## cubic Sc2O3 (Ia-3, no. 206), N-Mg pair (N_O–Mg_Sc), charge +1, C1 symmetry, local vibrational mode: the only one, mainly a stretch of O-N
r2SCAN meta-GGA results
mode kinetic energy fraction on the defect N: 0.55
mode kinetic energy fraction on O at 1.41 Å from the defect's N: 0.44
angle between ⟨110⟩ and the displacement of the defect N atom: 8 °